Computed values

With PBEsol on HSE06 geometries, we obtain for As on Si's site in beta-Si3N4 [P63/m] (charge -2, spin 1/2, about C1 symmetry, nucleus: N with 2 Si at 1.64 Å, 2.46 Å from the atom with the most spin) (remark: this charge is never the stable one) an isotropic part of the nitrogen-14 hyperfine tensor of 38.6 MHz, an axial part b of the ¹⁴N hyperfine interaction (A∥ = a_iso + 2b) of 5.52 MHz, a ¹⁴N nuclear quadrupole coupling constant of -1.42 MHz and a net spin within the atom's Voronoi cell of 0.130 electrons.

Calculations on B at the Ga position next to a Ga monovacancy in hexagonal gallium(III) nitride (charge 0, spin 3/2, about C1 symmetry, nucleus: N with 3 Ga at 1.92 to 1.94 Å, 3.91 Å from the atom with the most spin) with DFT-HSE06 yield an isotropic part of the nitrogen-14 hyperfine tensor of 12.0 MHz, an axial part b of the ¹⁴N hyperfine interaction (A∥ = a_iso + 2b) of 12.3 MHz, a ¹⁴N nuclear quadrupole coupling constant of 4.00 MHz, an asymmetry parameter η of 0.05, a net spin within the atom's Voronoi cell of 0.812 electrons and a s-orbital spin population in the atom's PAW sphere of 0.023 electrons.